Calculated properties

Within PBEsol ΔSCF on r2SCAN+rVV10 geometries, a surface W atom (bonded to 10 W, and to C of the adsorbate; level with the adsorbate-free surface's top heavy atom; one of 2 alike) beside the adsorbed product of the step RuCp2 → Ru(C5H5)* + C5H5* on clean (110) surface of tungsten (areal coverage of 0.88 per square nanometer) (remark: its lab check passed, but had no case like this; the product may have lower forms) is found to have a W 4f7/2 core-electron binding energy (CEBE) from EF on a scale anchored to one measured line of 31.12 eV and a W 4f7/2 chemical shift referenced to the substrate's own W 4f7/2 line of -0.27 eV.